DFT results

With RPBE ΔSCF on r2SCAN+rVV10 geometries, we obtain for a surface Ta atom (bonded to 10 Ta, and to Si of the adsorbate; level with the adsorbate-free surface's top heavy atom) beside reacted SiHMe3 (split into C3H9Si (on Ta) and H (on Ta)) on bare Ta(110) (coverage 0.81 per nm²) (remark: its lab check passed, but had no case like this; other products may be lower) an EB(Ta 4f7/2) (EF = 0, calibrated to one experimental line) of 21.88 eV and a ΔEB(Ta 4f7/2) relative to the substrate line of 0.32 eV.